DFT results

[TASK] O_i near the SiO2/Si0.75Ge0.25(001) interface, Si0.75Ge0.25 coherently strained to Si, 0.9 Å into the Si0.75Ge0.25 from interface 2, bonded to 2 Si at charge 0 (remark: one site in one model; shallow levels aren't counted; the defect moves or rebonds away from this site): stable charge state q for E_F anywhere in the Si0.75Ge0.25 band gap = 0.00 e